An O atom (bonded to 2 In and 1 Zn; to 3 In and 1 Zn without the defect; 3.00 Å from the defect) at an O vacancy (charge +2; the missing O was bonded to 2 In and 1 Zn; nearest metals Zn at 2.8 Å, In at 2.9 Å, Zn at 3.2 Å, In at 3.3 Å and Ga at 3.6 Å) in amorphous InGaZnO4 of low density (5.53 g/cm³) was studied in HSE06 on r2SCAN geometries (remark: such values missed their lab check; a learned potential made the glass), where its oxygen-17 quadrupolar coupling C_Q equals 4.98 MHz.